{"formula": "Ti4V2Mo5", "sg": "P-1, #2", "xc": "r2SCAN", "K0 [GPa]": 175}
{"formula": "CsPbCl5", "sg": "Immm, #71", "xc": "HSE06", "theoretical bandgap [eV]": 2.21}
{"formula": "Li2TeCl6", "sg": "P-31m, #162", "xc": "HSE06", "theoretical bandgap [eV]": 3.43}
{"formula": "AgGaTeS", "sg": "Cc, #9", "xc": "GW (G₀W₀@r2SCAN)", "theoretical bandgap [eV]": 1.70}
{"formula": "Ca2ZnP2", "sg": "P63/mmc, #194", "xc": "r2SCAN", "theoretical bandgap [eV]": 0.82}
{"formula": "Dy4NiGa12", "sg": "Im-3m, #229", "xc": "r2SCAN", "wavelength of the reflectance dip [nm]": 700, "R_min at the reflectivity dip [%]": 62}
{"formula": "Hf5Al3", "sg": "P63/mcm, #193", "xc": "r2SCAN", "Hf–Al nearest-neighbor distance [angstrom]": 2.80, "shortest Hf–Hf bond length [angstrom]": 2.84}
{"formula": "La2Pt4Ga3Ge", "sg": "P-4m2, #115", "xc": "r2SCAN", "ρλ along the worst axis [×10⁻¹⁶ Ω m²]": 40.4}
{"formula": "LaPO", "sg": "Cmcm, #63", "xc": "r2SCAN", "wavelength of the reflectance dip [nm]": 540, "R_min at the reflectivity dip [%]": 14}
{"formula": "NaMn2O4", "sg": "Pnma, #62", "xc": "r2SCAN+U", "Weiss temperature [K]": 56}
{"formula": "MgSn4", "sg": "I4/mmm", "xc": "r2SCAN", "L* (CIELAB colour)": 84, "color coordinate a*": -6, "CIE 1976 b* coordinate": 3, "C*ab": 7}
{"formula": "Ni4AgIn", "sg": "F-43m, #216", "xc": "r2SCAN + SOC", "net spin magnetization [T]": 0.27}
{"formula": "orthorhombic ZnGeN2", "sg": "Pna21", "xc": "r2SCAN", "elastic shear modulus [GPa]": 104, "modulus of elasticity in tension [GPa]": 262, "ν": 0.26, "D_calc [g/cc]": 6.07, "incompressibility K [GPa]": 186, "universal anisotropy index A^U": 0.15}
{"formula": "Y3NpS4", "sg": "R-3m, #166", "xc": "r2SCAN", "Y–S nearest-neighbor distance [angstrom]": 2.74, "Np–S nearest-neighbor distance [angstrom]": 2.82}
{"formula": "GaPSe3S", "sg": "P1", "xc": "r2SCAN + SOC", "spin splitting of the valence band [meV]": 4, "spin-splitting coefficient αVB [eV Å]": 0.15, "conduction-band spin splitting Δc [meV]": 0.00, "CB spin-splitting coefficient α [eV Å]": 0.07}
{"formula": "ordered MnAs0.75P0.25", "sg": "Pmm2, #25", "xc": "r2SCAN", "C11 [GPa]": 129, "C12 [GPa]": 38.0, "C13 [GPa]": 55.7, "C22 [GPa]": 120, "C23 [GPa]": 37.2, "C33 [GPa]": 128}